Computed values

formula, space group, system, functional, remark, result, measured
Al, Fm-3m, "(775) surface, unreconstructed, vicinal to (111)", RPBE on rescaled PBEsol geometries, not checked against measurements, E_surf 0.82 J/m^2, "Al (fcc, Fm-3m): mean surface energy 1.1 J/m²"
gaseous Co(OMe)2, -, name: dimethoxocobalt, ωB97M-V//ωB97X-D3(BJ), -, Co-centred 3d character of the orbital holding the additional electron in the structurally relaxed anion 51 %; Co-centred 4s character of the orbital holding the additional electron in the structurally relaxed anion 43 %; root-mean-square orbital radius r_rms of the excess electron (relaxed anion) 1.5 Å, -
"Si-O hydrolysis in Si(NH2)2(OH)-OSiH3 (SiON cluster model, aqueous, H3PO4-assisted)", -, "3 further explicit waters, etchant at 1 mol/L, associative path", ωB97M-V/SMD//B3LYP-D4, "this method missed its lab check; probably overstates the barrier, as another protonated group would leave first", "overall free-energy barrier ΔG‡ (25 °C, largest climb from the reactants or any earlier minimum) 51.2 kJ/mol; log10 of the Eyring rate constant per bond (s⁻¹) at 25 °C and 1 M etchant 3.8", -
TiN(100) (clean surface), -, "reaction RuCp2 → C10H9Ru* + H* (by C-H scission, on the surface's metal atoms; RuCp2 = bis(cyclopentadienyl)ruthenium) at a full inhibitor layer of acetic acid (bound by AcOH → C2H3O2* + ½ H2; 5.6 per nm²), less one molecule per cell,, 1.78 nm² cell, gas at 10 Pa", transition-state theory on r2SCAN+rVV10, "not checked against measurements; from a constrained structure, not a true saddle; with estimated vibrations", "kB T² d ln k/dT for the reaction from the adsorbed state at 250 °C 1.44 eV; lg(A/s⁻¹) for the forward reaction of the adsorbed reactant, T = 250 °C 12.8; log10 of the surface reaction rate constant relative to the adsorbed state, k in s⁻¹, T = 250 °C -1.1; log10 of the reaction probability per surface collision at 250 °C -7.8", -
a-InGaZnO4 (cooling rate 3 K/ps), -, "H atom (of a hydroxyl; nearest O at 0.997 and 1.70 Å; its O has Ga at 1.88 Å (which has 4 O), In at 2.18 Å (6 O)) at interstitial H (charge +1; as a hydroxyl; nearest metals Ga at 2.3 Å, In at 2.5 Å, In at 2.8 Å, In at 3.1 Å and Zn at 3.2 Å)", r²SCAN, "such values missed their lab check, which had only other elements; a learned potential made the glass", NQCC C_Q for ²H 0.201 MHz; quadrupole asymmetry parameter η 0.10, -
amorphous SiO2 with 4.1 OH per nm², -, "Ga atom (in a molecule with no bond to the surface; bonded to 3 C) of intact adsorbed GaMe3, coverage 0.69 per nm²", PBEsol ΔSCF on r2SCAN+rVV10 geometries, "not checked against measurements; one small patch, and a learned potential made the glass; the surface is metastable, as it has a lower form", Ga 2p3/2 CLS (ref. Ga bound to 3 C in GaMe3 gas) -0.96 eV, -
"indium zinc oxide (amorphous, 5 In per 1 Zn)", -, "O atom (bonded to 4 In at 2.09 to 2.39 Å), defect-free, quenched sample 2", HSE06 on r2SCAN geometries, such values missed their lab check; a learned potential made the glass, nuclear quadrupole coupling constant C_Q of ¹⁷O -1.19 MHz, -
A-type La2O3, -, "vacant oxygen site, charge -2, spin 1, on the O site with 4 La at a mean 2.39 Å, about C3v symmetry, nucleus: O with 4 La at 2.34 to 2.43 Å, 4.64 Å from the atom with the most spin, mean of 3 alike", HSE, -, ¹⁷O A_iso -0.77 MHz; A_dip(¹⁷O) (A∥ = A_iso + 2A_dip) -0.92 MHz; eQV_zz/h at the ¹⁷O nucleus -0.62 MHz; η 0.87; atomic spin population (Voronoi partitioning) 0.033 electrons; local p-channel spin population (PAW-sphere projection) 0.008 electrons, -
gas-phase reaction Rh(EtCp)(CO)2 + NH3 → Rh(NH2)(CO)2 + EtCpH, -, -, PBE0-D3(BJ), -, absolute value of the TS imaginary frequency 241 cm^-1; N···H separation in the TS structure for the bond undergoing scission 1.692 Å; Rh···C separation in the TS structure for the bond undergoing scission 3.309 Å; forming C-H bond length in the transition state 1.174 Å; forming Rh-N bond length in the transition state 2.049 Å, -
bare GaN(10-10), -, "surface N atom (bonded to H and 3 Ga; level with the adsorbate-free surface's top heavy atom) beside reacted HBr (split into Br (on Ga) and H (on N)), coverage 1.01 per nm²", HSE06 ΔSCF on r2SCAN+rVV10 geometries, "its lab check passed, but had no case like this; other products may be lower", N 1s core-electron binding energy (CEBE) from the adsorbate-free substrate's vacuum level on a scale anchored to one measured line 402.66 eV; EB(N 1s) − EB(substrate N 1s) 0.87 eV, -
*CH3CH2CH2 → *CH3CHCH2 + *H on the Ni/Si-terminated NiSi(111) facet, -, -, rev-vdW-DF2, "the barrier may be too low, as DFT didn't follow the whole path", "TS C···H distance (bond cleavage) 1.98 Å; imaginary frequency of the transition state (magnitude, rigid slab) 364 cm^-1; net charge on the adsorbate at the saddle point (Bader partitioning) -0.77 e; ΔZPE‡ (forward) -0.18 eV", -
Al(CH3)2(a) + MoO2Br2(a) → Al(CH3)2Br(a) + MoO2Br(a) on a Mo(110) surface, -, -, rev-vdW-DF2, "this method missed its lab check; only an estimate, as no saddle converged; a reactant or product has no intact minimum", barrier height from the separately adsorbed reactants 0.32 eV, -
aqueous [In(C3H7NO2)(OH)(H2O)4]²⁺, -, "octahedral, singlet, ligand bound by 1 carboxyl O, protonated at amine N; ligand, in any protonation state: β-alaninate", ωB97M-V/SMD//B3LYP-D4 with no outer waters, -, IAO charge on In 1.64 e; intrinsic atomic orbital charge on the β-alaninate ligand 0.27 e; IAO group charge averaged over the water ligands 0.16 e; net IAO charge on coordinated hydroxide -0.55 e; q_IAO(most positive H) 0.443 e, -
gaseous RuOF3, -, 10 Pa in 100 Pa of N2, unimolecular rate theory on ωB97M-V//PBE0-D3(BJ), this method missed its lab check on main-group rates; a ground state's spin is unsure, "lg(k_upper / s⁻¹) at 100 °C, one-step unimolecular decomposition, sum over channels -24.1; lg(k_upper / s⁻¹) at 200 °C, one-step unimolecular decomposition, sum over channels -16.0; lg(k_upper / s⁻¹) at 300 °C, one-step unimolecular decomposition, sum over channels -10.9; lg(k_upper / s⁻¹) at 400 °C, one-step unimolecular decomposition, sum over channels -7.4; lower bound on the temperature at which the total one-step unimolecular decomposition rate reaches 0.01 s⁻¹ 665 °C", -
PSG with a 1:8 P:Si atomic ratio (modeled as Si32P4O74), -, "reaction Si-O + NH3 → Si-NH2 + H-O of one molecule with one Si-O bond, at one 1.6 Å bond picked as typical, with the attacked Si bonded to 4 O, and the leaving O to 2 Si at an angle of 161° to the bond", PBE0-D3(BJ) on r2SCAN+rVV10 geometries, "barely checked against measurements; the glass is a bond-switching model; probably about 0.2 eV too low, to judge by coupled cluster on molecules; the attacked bond doesn't fully break", energy of the transition state with respect to the separated reactants (free molecule and glass) 2.00 eV; reaction barrier measured from the molecule's most stable state beside the bond 2.39 eV, -
nickel–zirconium neutral-atom pair in isolation, -, "lowest electronic state found, relative to the separate atoms", scalar-relativistic PBE0, not checked against measurements, V(r = 0.25 Å) 11321.7 eV; V(r = 0.3 Å) 7323.5 eV; V(r = 0.35 Å) 4885.3 eV; V(r = 0.4 Å) 3406.1 eV; V(r = 0.45 Å) 2429.3 eV; V(r = 0.5 Å) 1770.5 eV, -
polar orthorhombic (Pca21) ZrO2 with Ga on 6.25% of the cation sites and compensating vacancies on 1.56% of the O sites, -, "(111) film at +3% biaxial strain, one quasi-random Zr30Ga2O63 cell, single domain, axis 1 the long one and 3 along the polarization as counted from fluorite", r2SCAN+rVV10, not checked against measurements; the polar phase is strongly distorted, "piezoelectric charge constant d33,f of a clamped film, perpendicular to the film plane 2.08 pm/V", -
hcp Ru, P63/mmc, "Zr on Ru's site next to a vacancy of Ru, in the lowest form on its migration path", RPBE, a rival form or path lies close; the same calculation in PBEsol missed its lab check, defect relaxation volume 2.7 Å³, -
"second transition state in the aqueous cleavage of the Ga-O bond of Ga(OH)2(H2O)-OZn(OH)(H2O)2 (a cluster model of an oxide of In, Ga, Zn or Sn, such as IGZO or ITO) by H3PO4", -, "3 further explicit waters, etchant at 1 mol/L, a path on which the metal first binds the new group; at this point: Ga-O breaks", B3LYP-D4/C-PCM, -, Ga–O(leaving group) distance 3.090 Å; absolute value of the imaginary frequency 107 cm^-1, -
"anatase TiO2(101) after O-to-Cl exchange of 2.6 O atoms/nm² (2 Cl per O removed), starting from the clean surface", -, 1.16 nm² cell, r2SCAN+rVV10, from a provisional projection, "average ICOHP of the Cl-Ti bonds for added Cl coordinated to 1 Ti -4.91 eV; ICOBI bond index of the Cl–Ti bonds, averaged over added Cl with Ti coordination number 1 1.05", -
an isolated pair of neutral Pt and Bi atoms, -, "lowest electronic state found, relative to the separate atoms", scalar-relativistic r2SCAN, not checked against measurements, V(r = 0.45 Å) 8359.9 eV; V(r = 0.5 Å) 5829.6 eV; V(r = 0.6 Å) 3082.7 eV; V(r = 0.7 Å) 1751.3 eV; V(r = 0.8 Å) 1035.2 eV; V(r = 0.9 Å) 633.1 eV, -
Langmuir–Hinshelwood reaction AlCl3* + Ti(N(CH3)2)2Cl2* → AlCl4* + Ti(N(CH3)2)2Cl* on the Al-terminated (110) facet of γ-phase TiAl, -, -, rev-vdW-DF2, this method missed its lab check; further bonds break past the saddle, barrier height from the separately adsorbed reactants 0.96 eV, -
outward diffusion of H at the Rh(110) surface, -, "1.6 H atoms/nm², from its most stable site 2.15 to 4.3 Å deep to that up to 2.15 Å deep", RPBE on rescaled rev-vdW-DF2 geometries, -, overall classical barrier height (ZPE excluded) 0.34 eV, -
a-Al2O3 functionalized with OH at 7.2 groups/nm², -, "C atom (bonded to 2 H, C and Al; C-C 1.54 Å, C-Al 2.02 Å) of intact adsorbed AlEt3, coverage 0.90 per nm²", r2SCAN+rVV10, "one small patch, and a learned potential made the glass; the surface is metastable, as it has a lower form", length of the C–H bond 1.10 Å; z coordinate relative to the highest non-hydrogen atom of the slab without adsorbate 0.4 Å, -
gas-phase reaction PH2(iBu) → PH + isobutane, -, -, transition-state theory on r2SCAN-D4//PBE0-D3(BJ), not checked against measurements; the program warned about an electronic state; the products need a change of spin, decadic logarithm of k∞ in s⁻¹ at a temperature of 200 °C -14.4; decadic logarithm of k∞ in s⁻¹ at a temperature of 300 °C -9.5; decadic logarithm of k∞ in s⁻¹ at a temperature of 400 °C -6.1, -
"Si(nPr)(OMe)3 adsorbed on Si(100)-(2×1), with one OH and one H on each dimer, and every OH on the same side of the row", -, "coverage 0.42 per nm², intact", r2SCAN+rVV10, -, deformation energy of the surface 0.23 eV; adsorbate deformation energy 0.06 eV; interaction energy of the strained adsorbate and surface in the distortion/interaction analysis -1.14 eV; nonlocal dispersion component of E_ads -0.41 eV, -
gaseous Si(NHMe), -, name: (methylamido)silicon, ωB97X-D3(BJ), -, Hirshfeld atomic charge of Si 0.06 e; Hirshfeld charge on the methylamido ligand -0.06 e; Hirshfeld spin population ρ_spin(Si) 0.89; Hirshfeld spin population on the methylamido ligand 0.11, -
*CH3CCH → *CH2CCH + *H on the Al/Sc-terminated Al3Sc(111) facet, -, -, harmonic transition-state theory on r2SCAN+rVV10//rev-vdW-DF2, the same calculation in rev-vdW-DF2 missed its lab check on barriers, "log₁₀ of the forward rate constant kf (s⁻¹) at 200 °C 2.6; log₁₀ of the forward rate constant kf (s⁻¹) at 300 °C 4.3; log₁₀ of the forward rate constant kf (s⁻¹) at 400 °C 5.5; log10 of the reverse rate constant in s⁻¹ at 300 °C, per site at unit coverages 6.1; log10 γ at 300 °C, γ = reaction probability per gas-surface collision 0.0", -
aqueous oxidation of the Si-Si bond of SiH-Si under the dimer of a nine-atom cage cut from Si(100) and capped with H (a cluster model of silicon) by H2O2, -, "3 further explicit waters, etchant at 1 mol/L, multistep oxidation", ωB97M-V/SMD//B3LYP-D4, this method missed its lab check; the change with temperature is unreliable, "overall free-energy barrier ΔG‡ (80 °C, largest climb from the reactants or any earlier minimum) 143.2 kJ/mol; log10 of the Eyring rate constant per bond (s⁻¹) at 80 °C and 1 M etchant -8.3", -
non-crystalline Al2O3 layer over a non-crystalline In3GaZn2O8 underlayer, -, O atom (bonded to 1 H at 1.00 Å and 2 Al at 1.80 to 1.83 Å; bonded to the added H; 2.0 Å into the amorphous Al2O3 from the interface) at an O vacancy with added 2 H (charge +4; 0.3 Å into the amorphous In3GaZn2O8 from the interface) in a stack, HSE06 ΔSCF, atoms' shifts narrowly missed their lab check; one small model of the interface; includes a wider rearrangement of the stack; the passivant doesn't stay bonded at the defect; a lower structure may be missing, defect-induced shift in the O 1s binding energy of the same atom 3.59 eV, -
a free-standing (001) film of 6 cation layers cut from polar orthorhombic (Pca21) Hf0.5Zr0.5O2, -, "polar axis c, Hf and Zr in alternate planes, with 3 H2O taken up on each face and 1 × (H⁺ taken off on the positive face and H⁺ added on the negative face) per 26 Å² cell", r2SCAN+rVV10, not checked against measurements, mean Bader charge of H2O bound to no cations (at the polarization's negative face) -0.02 e; mean metal–H2O distance for H2O bonded to 1 metal atom at the negative polar face 2.24 Å; average net Bader charge of 1-fold cation-coordinated H2O at the negative polar surface -0.02 e, -
fourth transition state in the aqueous cleavage of the Ge-O bond of Ge(OH)3-OGe(OH)3 (a cluster model of GeO2) by acid hydrolysis with H3O⁺, -, "3 further explicit waters, etchant at 1 mol/L, associative path; at this point: Ge-O breaks", ωB97M-V/SMD//B3LYP-D4, -, Ge–O(leaving group) Wiberg bond index 0.19; IAO partial charge of the central Ge 1.77 e; IAO charge on the leaving O -0.82 e, -